Calculated properties

one additional W atom in an amorphous SiOₓ network with x = 1.5 (charge state q = 0, arithmetic mean over cells) was studied in PBEsol on r2SCAN geometries (remark: not checked against measurements; the glass is a bond-switching model), where its overall barrier to travel 10 Å from the most stable position equals 3.53 eV.